{"formula": "formation of [Zr(C6H6NO6)(OH)(H2O)3] from [Zr(OH)4(H2O)2] and C6H9NO6 in aqueous solution with release of 2 H2O", "case": "ligand, in any protonation state: nitrilotriacetate", "xc": "PBE0-D3(BJ)/SMD//B3LYP-D4 with no outer waters", "remark": "not checked against measurements, and ωB97M-V/SMD's mean absolute error on binding constants is 9.3 log units", "log10 of the equilibrium constant at 25 °C": 20.9}
{"formula": "formation of [Hf(C6H6NO6)(OH)(H2O)3] from [Hf(OH)4(H2O)2] and C6H9NO6 in aqueous solution with release of 2 H2O", "case": "ligand, in any protonation state: nitrilotriacetate", "xc": "r²SCAN-D4/SMD//B3LYP-D4 with no outer waters", "remark": "not checked against measurements, and ωB97M-V/SMD's mean absolute error on binding constants is 9.3 log units", "log10 of the equilibrium constant at 25 °C": 19.9}
{"formula": "the aqueous equilibrium [Hf(OH)6]²⁻ + C2H5NO2 ⇌ [Hf(C2H3NO2)(OH)4]²⁻ + 2 H2O", "case": "ligand, in any protonation state: acetohydroxamate", "xc": "ωB97M-V/SMD//B3LYP-D4 with 12 explicit outer waters", "remark": "not checked against measurements, and ωB97M-V/SMD's mean absolute error on binding constants is 2.5 log units; a structure keeps a stray imaginary mode", "log10 of the equilibrium constant at 25 °C": 5.1, "standard Gibbs energy of reaction at 25 °C [kJ/mol]": -29.0}
{"formula": "the aqueous equilibrium [WO(OH)3(H2O)2] + C3H4O4 ⇌ [WO(C3H2O4)(OH)(H2O)2] + 2 H2O", "case": "ligand, in any protonation state: malonate", "xc": "PBE0-D3(BJ)/SMD//B3LYP-D4 with 12 explicit outer waters", "remark": "not checked against measurements, and ωB97M-V/SMD's mean absolute error on binding constants is 2.5 log units", "log10 of the equilibrium constant at 25 °C": 6.8}
{"formula": "[Ge(OH)4](aq) + C7H6O3 ⇌ [Ge(C7H5O3)(OH)3(H2O)](aq)", "case": "ligand, in any protonation state: salicylate", "xc": "LC-ωPBE-D3(BJ)/SMD//B3LYP-D4 with no outer waters", "remark": "not checked against measurements, and ωB97M-V/SMD's mean absolute error on binding constants is 9.3 log units", "log10 of the equilibrium constant at 25 °C": -6.2}
{"formula": "equilibrium [As(C2H4NO2)(OH)5]⁻ + C2H5NO2 ⇌ [AsO(C2H4NO2)2(OH)2]⁻ + 2 H2O in aqueous solution", "case": "ligand, in any protonation state: glycinate", "xc": "ωB97M-V/C-PCM//B3LYP-D4 with no outer waters", "remark": "not checked against measurements, and ωB97M-V/SMD's mean absolute error on binding constants is 9.3 log units", "log10 of the equilibrium constant at 25 °C": -1.8}
{"formula": "formation of [MoO(C6H5O7)(H2O)2] from [MoO(OH)3(H2O)] and C6H8O7 in aqueous solution with release of 2 H2O", "case": "ligand, in any protonation state: citrate", "xc": "ωB97M-V/SMD//B3LYP-D4 with no outer waters", "remark": "not checked against measurements, and ωB97M-V/SMD's mean absolute error on binding constants is 9.3 log units", "log10 of the equilibrium constant at 25 °C": 5.6, "standard Gibbs energy of reaction at 25 °C [kJ/mol]": -31.9}
{"formula": "[TiO(C6H4O2)(OH)2]²⁻(aq) + C6H6O2(aq) ⇌ [Ti(C6H4O2)2(OH)2]²⁻(aq) + H2O", "case": "ligand, in any protonation state: catecholate", "xc": "PBE0-D3(BJ)/SMD//B3LYP-D4 with no outer waters", "remark": "not checked against measurements, and ωB97M-V/SMD's mean absolute error on binding constants is 9.3 log units", "log10 of the equilibrium constant at 25 °C": 9.8}
{"formula": "aqueous-phase ligand exchange between [Pt(OH)4(H2O)2] and C3H4N2 yielding [Pt(C3H4N2)(OH)4(H2O)] + H2O", "case": "ligand, in any protonation state: imidazole", "xc": "ωB97M-V/SMD//B3LYP-D4 with 12 explicit outer waters plus a DLPNO-CCSD(T) correction found without them", "remark": "not checked against measurements, and ωB97M-V/SMD's mean absolute error on binding constants is 2.5 log units", "log10 of the equilibrium constant at 25 °C": 11.6}
{"formula": "[ReO3(OH)(H2O)](aq) + C2H2O4 ⇌ [ReO3(C2HO4)(H2O)2](aq)", "case": "ligand, in any protonation state: oxalate", "xc": "ωB97M-V/SMD//B3LYP-D4 with no outer waters", "remark": "not checked against measurements, and ωB97M-V/SMD's mean absolute error on binding constants is 9.3 log units", "log10 of the equilibrium constant at 25 °C": -3.8, "standard Gibbs energy of reaction at 25 °C [kJ/mol]": 21.7}
{"formula": "the aqueous equilibrium [TaO(OH)4(H2O)]⁻ + C6H5NO2 ⇌ [TaO(C6H4NO2)(OH)3]⁻ + 2 H2O", "case": "ligand, in any protonation state: picolinate", "xc": "PBE0-D3(BJ)/SMD//B3LYP-D4 with no outer waters", "remark": "not checked against measurements, and ωB97M-V/SMD's mean absolute error on binding constants is 9.3 log units", "log10 of the equilibrium constant at 25 °C": 8.9}
{"formula": "[MoO(OH)3(H2O)](aq) + C2H4O2 ⇌ [MoO(C2H3O2)(OH)2(H2O)2](aq)", "case": "ligand, in any protonation state: acetate", "xc": "PBE0-D3(BJ)/SMD//B3LYP-D4 with 12 explicit outer waters", "remark": "not checked against measurements, and ωB97M-V/SMD's mean absolute error on binding constants is 2.5 log units", "log10 of the equilibrium constant at 25 °C": 1.5}
{"formula": "equilibrium [As(C2O4)(OH)4]⁻ + C2H2O4 ⇌ [As(C2O4)2(OH)2]⁻ + 2 H2O in aqueous solution", "case": "ligand, in any protonation state: oxalate", "xc": "PBE0-D3(BJ)/SMD//B3LYP-D4 with no outer waters", "remark": "not checked against measurements, and ωB97M-V/SMD's mean absolute error on binding constants is 9.3 log units", "log10 of the equilibrium constant at 25 °C": 4.0}
{"formula": "aqueous-phase ligand exchange between [As(C2H3O2)(OH)2] and C2H4O2 yielding [As(C2H3O2)2(OH)] + H2O", "case": "ligand, in any protonation state: acetate", "xc": "LC-ωPBE-D3(BJ)/SMD//B3LYP-D4 with no outer waters", "remark": "not checked against measurements, and ωB97M-V/SMD's mean absolute error on binding constants is 9.3 log units", "log10 of the equilibrium constant at 25 °C": -4.0}
{"formula": "[B(C2H4NO2)(OH)2](aq) + C2H5NO2 ⇌ [B(C2H4NO2)(C2H5NO2)(OH)2](aq)", "case": "ligand, in any protonation state: glycinate", "xc": "ωB97M-V/SMD//B3LYP-D4 with 12 explicit outer waters", "remark": "not checked against measurements, and ωB97M-V/SMD's mean absolute error on binding constants is 2.5 log units", "log10 of the equilibrium constant at 25 °C": -1.8, "standard Gibbs energy of reaction at 25 °C [kJ/mol]": 10.1}
{"formula": "aqueous complex formation ([Zr(OH)2(H2O)6]^2+ + C2H6O2 = [Zr(C2H5O2)(OH)(H2O)5]^2+ + 2 H2O)", "case": "ligand, in any protonation state: ethylene glycol", "xc": "ωB97M-V/SMD//B3LYP-D4 with 12 explicit outer waters", "remark": "not checked against measurements, and ωB97M-V/SMD's mean absolute error on binding constants is 2.5 log units", "log10 of the equilibrium constant at 25 °C": 0.9, "standard Gibbs energy of reaction at 25 °C [kJ/mol]": -5.0}
{"formula": "[Ge(C2H3O2)(OH)5]²⁻(aq) + C2H4O2(aq) ⇌ [Ge(C2H3O2)2(OH)4]²⁻(aq) + H2O", "case": "ligand, in any protonation state: acetate", "xc": "r²SCAN-D4/SMD//B3LYP-D4 with 12 explicit outer waters", "remark": "not checked against measurements, and ωB97M-V/SMD's mean absolute error on binding constants is 2.5 log units", "log10 of the equilibrium constant at 25 °C": 1.3}
{"formula": "equilibrium [TaO(OH)4(H2O)]⁻ + C9H7NO ⇌ [TaO(C9H6NO)(OH)3]⁻ + 2 H2O in aqueous solution", "case": "ligand, in any protonation state: 8-hydroxyquinolinate", "xc": "ωB97M-V/SMD//B3LYP-D4 with no outer waters", "remark": "not checked against measurements, and ωB97M-V/SMD's mean absolute error on binding constants is 9.3 log units", "log10 of the equilibrium constant at 25 °C": 7.0, "standard Gibbs energy of reaction at 25 °C [kJ/mol]": -40.1}
{"formula": "[SiO2(OH)2]²⁻(aq) + C6H6O3(aq) ⇌ [SiO2(C6H5O3)(OH)]²⁻(aq) + H2O", "case": "ligand, in any protonation state: maltolate", "xc": "DLPNO-CCSD(T)/CBS//B3LYP-D4 plus ωB97M-V/SMD solvation with no outer waters", "remark": "not checked against measurements, and ωB97M-V/SMD's mean absolute error on binding constants is 9.3 log units", "log10 of the equilibrium constant at 25 °C": -1.5}
{"formula": "formation of [Ta(C9H6NO)(OH)4] from [TaO(OH)3(H2O)2] and C9H7NO in aqueous solution with release of 2 H2O", "case": "ligand, in any protonation state: 8-hydroxyquinolinate", "xc": "ωB97M-V/C-PCM//B3LYP-D4 with no outer waters", "remark": "not checked against measurements, and ωB97M-V/SMD's mean absolute error on binding constants is 9.3 log units", "log10 of the equilibrium constant at 25 °C": 11.9}
{"formula": "the aqueous equilibrium [TiO(H2O)5]²⁺ + C6H5NO2 ⇌ [TiO(C6H5NO2)(H2O)4]²⁺ + H2O", "case": "ligand, in any protonation state: picolinate", "xc": "ωB97M-V/SMD//B3LYP-D4 with 12 explicit outer waters", "remark": "not checked against measurements, and ωB97M-V/SMD's mean absolute error on binding constants is 2.5 log units", "log10 of the equilibrium constant at 25 °C": 2.0, "standard Gibbs energy of reaction at 25 °C [kJ/mol]": -11.2}
{"formula": "[SiO2(OH)2]²⁻(aq) + C7H6O3(aq) ⇌ [SiO(C7H4O3)(OH)2]²⁻(aq) + H2O", "case": "ligand, in any protonation state: salicylate", "xc": "ωB97M-V/SMD//B3LYP-D4 with no outer waters", "remark": "not checked against measurements, and ωB97M-V/SMD's mean absolute error on binding constants is 9.3 log units", "log10 of the equilibrium constant at 25 °C": 12.8, "standard Gibbs energy of reaction at 25 °C [kJ/mol]": -73.3}
{"formula": "formation of [Sb(H2PO4)2(OH)(H2O)] from [Sb(H2PO4)(OH)2(H2O)2] and H3PO4 in aqueous solution with release of 2 H2O", "case": "ligand, in any protonation state: phosphate", "xc": "ωB97M-V/SMD//B3LYP-D4 with no outer waters", "remark": "not checked against measurements, and ωB97M-V/SMD's mean absolute error on binding constants is 9.3 log units", "log10 of the equilibrium constant at 25 °C": 4.5, "standard Gibbs energy of reaction at 25 °C [kJ/mol]": -25.9}
{"formula": "the aqueous equilibrium [Hf(C6H4O2)(OH)4]²⁻ + C6H6O2 ⇌ [Hf(C6H4O2)2(OH)2]²⁻ + 2 H2O", "case": "ligand, in any protonation state: catecholate", "xc": "r²SCAN-D4/SMD//B3LYP-D4 with 12 explicit outer waters", "remark": "not checked against measurements, and ωB97M-V/SMD's mean absolute error on binding constants is 2.5 log units", "log10 of the equilibrium constant at 25 °C": 7.5}
{"formula": "aqueous-phase ligand exchange between [WO2(C2H3O2)(OH)(H2O)2] and C2H4O2 yielding [WO2(C2H4O2)2(OH)2] + H2O", "case": "ligand, in any protonation state: acetate", "xc": "ωB97M-V/SMD//B3LYP-D4 with 12 explicit outer waters plus a DLPNO-CCSD(T) correction found without them", "remark": "not checked against measurements, and ωB97M-V/SMD's mean absolute error on binding constants is 2.5 log units", "log10 of the equilibrium constant at 25 °C": -4.0}
{"formula": "aqueous-phase ligand exchange between [Hf(OH)4(H2O)2] and C6H6O yielding [Hf(C6H5O)(OH)3(H2O)2] + H2O", "case": "ligand, in any protonation state: phenolate", "xc": "r²SCAN-D4/SMD//B3LYP-D4 with 12 explicit outer waters", "remark": "not checked against measurements, and ωB97M-V/SMD's mean absolute error on binding constants is 2.5 log units", "log10 of the equilibrium constant at 25 °C": 1.7}
{"formula": "aqueous-phase ligand exchange between [VO(OH)3] and C6H8O7 yielding [VO(C6H6O7)(OH)(H2O)] + H2O", "case": "ligand, in any protonation state: citrate", "xc": "PBE0-D3(BJ)/SMD//B3LYP-D4 with no outer waters", "remark": "not checked against measurements, and ωB97M-V/SMD's mean absolute error on binding constants is 9.3 log units", "log10 of the equilibrium constant at 25 °C": 0.0}
{"formula": "equilibrium [WO2(C6H4O2)(OH)(H2O)]⁻ + C6H6O2 ⇌ [WO(C6H4O2)2(OH)]⁻ + 2 H2O in aqueous solution", "case": "ligand, in any protonation state: catecholate", "xc": "r²SCAN-D4/SMD//B3LYP-D4 with 12 explicit outer waters", "remark": "not checked against measurements, and ωB97M-V/SMD's mean absolute error on binding constants is 2.5 log units", "log10 of the equilibrium constant at 25 °C": -0.1}
{"formula": "equilibrium [TeO(C2H4NO2)(OH)4]⁻ + C2H5NO2 ⇌ [TeO2(C2H4NO2)2(OH)]⁻ + 2 H2O in aqueous solution", "case": "ligand, in any protonation state: glycinate", "xc": "PBE0-D3(BJ)/SMD//B3LYP-D4 with 12 explicit outer waters", "remark": "not checked against measurements, and ωB97M-V/SMD's mean absolute error on binding constants is 2.5 log units", "log10 of the equilibrium constant at 25 °C": -5.4}
{"formula": "formation of [Ru(C2H4NO2)(OH)3(H2O)] from [Ru(OH)4(H2O)2] and C2H5NO2 in aqueous solution with release of 2 H2O", "case": "ligand, in any protonation state: glycinate", "xc": "PBE0-D3(BJ)/SMD//B3LYP-D4 with no outer waters", "remark": "not checked against measurements, and ωB97M-V/SMD's mean absolute error on binding constants is 9.3 log units", "log10 of the equilibrium constant at 25 °C": 12.5}
{"formula": "[TiO(OH)4]²⁻(aq) + C6H6O(aq) ⇌ [TiO(C6H5O)(OH)3]²⁻(aq) + H2O", "case": "ligand, in any protonation state: phenolate", "xc": "PBE0-D3(BJ)/SMD//B3LYP-D4 with 12 explicit outer waters", "remark": "not checked against measurements, and ωB97M-V/SMD's mean absolute error on binding constants is 2.5 log units", "log10 of the equilibrium constant at 25 °C": 1.7}
{"formula": "equilibrium [MoOF(OH)3(H2O)]⁻ + HF ⇌ [MoOF2(OH)2]⁻ + 2 H2O in aqueous solution", "xc": "PBE0-D3(BJ)/SMD//B3LYP-D4 with no outer waters", "remark": "not checked against measurements, and ωB97M-V/SMD's mean absolute error on binding constants is 9.3 log units", "log10 of the equilibrium constant at 25 °C": 10.4}